DFT results

PET-MAD (a learned potential) run on oxygen on a -1.3% strained tungsten (110) surface with a layer of ruthenium just beneath the top atomic layer finished: O chemisorption energy at 1/4 ML = -6.04 eV, adsorption energy E_ads of the O added between 1/4 and 1/2 ML = -5.06 eV, oxygen adsorption energy for the coverage step from 1/2 to 1 ML = -4.47 eV, vertical vibrational frequency of oxygen at a coverage of 1/4 monolayer = 512 cm-1
PET-MAD (a learned potential) run on (10-13) grain boundary in Ru with interstitial S at site 1 and substitutional S at the tight site (2-fold supercell) finished: per-defect segregation energy = -0.559 eV, excess volume Vex = 0.619 Å
CCSD(T) (Psi4, jul-cc-pV(D+d)Z) run on insertion of P(NH2) into the H3Si–SiH3 bond finished: ΔE‡ for insertion = 26.09 kJ mol⁻¹, ΔE_rxn = -198.15 kJ mol⁻¹, ET − ES of the attacking species = -14.22 kJ mol⁻¹
HSE06 with spin–orbit coupling run on amorphous Ti0.50(Si,Ge)0.50 contact to Si0.5Ge0.5 with As replacing Ge in the film (wide sample 3, site 17, neighbouring atoms 5 Ti, 1 Ge and 3 Si) finished: energy change on segregation from the bulk = -1.33 eV, ΦBn shift = -0.0282 eV